F overlayer of adatoms on Al-terminated RuAl(100), 1.07 nm² surface supercell / optB88-vdW//rev-vdW-DF2 (remark: not checked against measurements; the surface itself rearranges) / mean formation energy per adsorbate (11.2 per nm², against F2(g)): -4.41 eV / mean formation energy per adsorbate (13.0 per nm², against F2(g)): -4.35 eV / mean formation energy per adsorbate (14.9 per nm², against F2(g)): -4.27 eV
pentatitanium trisilicide (P6_3/mcm, No. 193), solute Co atoms, rich limits from the elemental reference phases or the onset of spontaneous vacancy formation, neglecting secondary compound phases / optB86b-vdW on r2SCAN geometries (remark: not checked against measurements) / equilibrium activation energy of diffusion as an interstitial, from its most stable site (Ti-rich): 0.95 eV / equilibrium activation energy of diffusion as an interstitial, from its most stable site (Si-rich): 1.18 eV
gaseous BiF, name: bismuth monofluoride / PBE0-D3(BJ)//ωB97X-D3(BJ) (remark: not checked against measurements) / vertical ionization energy: 8.46 eV / adiabatic ionization energy: 8.43 eV / vertical electron affinity: 1.27 eV / adiabatic electron affinity: 1.40 eV / anion vertical detachment energy: 1.42 eV
perovskite SrHfO3 with 1 Al for Hf and 1 interstitial H in 8 formula units, lowest arrangement found, stress-free, space group P1, pseudocubic axes a ≤ b ≤ c / PBEsol on r2SCAN+rVV10 geometries (remark: this method missed its lab check) / optical permittivity along a: 4.39 / optical permittivity along b: 4.25 / optical permittivity along c: 4.39
hydrolysis of the Si-Si bond in SiH2(OH)-SiH3 (a cluster model of silicon) in aqueous solution, in neat water with 3 additional explicit waters, direct route without adduct formation / PBE0-D3(BJ)/SMD//B3LYP-D4 (remark: this method missed its lab check; in ωB97M-V/SMD it lies below a neighboring minimum, so is no barrier from that side) / Gibbs energy of the second transition state relative to the separated reactants (2 H transfers, 25 °C): 70.5 kJ/mol
P4mm PbTiO3(001) slab between two RuO2-terminated SrRuO3(001) electrodes held at the same potential, 25-cation-layer film, PbO termination, SrRuO3 (cubic perovskite) strained to the film lattice, abrupt monodomain model / r2SCAN+rVV10 (remark: not checked against measurements; carriers spilled into the film in r2SCAN+rVV10, so barriers and fields reflect a pinned band edge, not the interface) / out-of-plane zero-field polarization of the structure in the film's middle: 77.6 μC/cm² / electric displacement field in the film's middle: 75.9 μC/cm²
a free-standing (111) film of 4 cation layers cut from polar orthorhombic (Pca21) HfO2, polar axis c, bare / PBEsol on r2SCAN+rVV10 geometries (remark: not checked against measurements; includes the effect of the field from its faces' net charge) / excess energy per surface area (mean of both faces, relative to the crystal): 1.386 J/m² / energy relative to the bulk monoclinic (P21/c) phase: 545.6 meV per cation
bare NiSi(010), in the setting Pnma, whose b is the shortest axis, surface Ni atom (bonded to 4 Si, and to O of the adsorbate; 0.1 Å above the adsorbate-free surface's top heavy atom) beside intact adsorbed CF3COOH, coverage 0.89 per nm² / r2SCAN+rVV10 (remark: the thin slab distorts; the surface is metastable, as it has a lower form; at best metastable, as a reacted form is lower) / shortest bond length Ni-Si: 2.20 Å / longest bond length Ni-Si: 2.33 Å / bond length Ni-O (to the adsorbate): 2.12 Å
TiN(111), with a full layer of O in the places of the next N, and H on one O in three, carrying the product of O-H* + RuCp2 → O-Ru(C5H5)* + CpH, H2 adsorbed, 0.93 nm² surface unit cell / optB88-vdW//r2SCAN+rVV10 (remark: not checked against measurements) / molecular adsorption energy (negative if bound): -0.13 eV
B1-phase ZnO with Na occupying 16.7% and Al occupying 16.7% of cation sites, 0 GPa, Zn32Na8Al8O48 quasirandom supercell, single configuration / r2SCAN+rVV10 / mean Bader charge of Zn: 1.32 e / mean Bader charge of Al: 2.58 e / mean Bader charge of Na: 0.85 e / mean Bader charge of O: -1.45 e
3C polytype of SiC (F-43m) in which phosphorus substitutes for 0.926% of the carbon atoms (4.5×10²⁰ dopants per cm³), host at its undoped r2SCAN lattice constants, with an ordered array of neutral impurities / r2SCAN meta-GGA (remark: the same calculation in HSE06 missed its lab check) / change from spin-orbit coupling in the optical effective mass (undoped host with as many electrons in rigid bands): 0.0 %
wurtzite AlN (P63mc), Si on Al's site, charge +1, no free-carrier scattering, 1e20 defects/cm³ / PBEsol (partly with r2SCAN force constants) + T-matrix and Boltzmann transport (remark: the same calculation in r2SCAN missed its lab check on dopants that give free carriers; the defect's scattering is probably a little low) / mean phonon-defect scattering rate (2 THz): 0.030 ns⁻¹ / mean phonon-defect scattering rate (3 THz): 0.18 ns⁻¹ / mean phonon-defect scattering rate (4 THz): 0.65 ns⁻¹ / mean phonon-defect scattering rate (6 THz): 5.1 ns⁻¹ / mean phonon-defect scattering rate (8 THz): 23 ns⁻¹ / mean phonon-defect scattering rate (12 THz): 18 ns⁻¹